Calculated properties

[HSE] (110)-oriented BaPdCuGa₂ surface (P4/nmm), 8.7 Å slab (remark: doubtful: it includes the strain energy of another functional's geometry): γ_surf = 0.8 J/m²
[HSEsol] (100)-oriented Sc₂Te₃ surface (Fddd), 6.1 Å slab (remark: doubtful: it includes the strain energy of another functional's geometry): γ_surf = 0.7 J/m²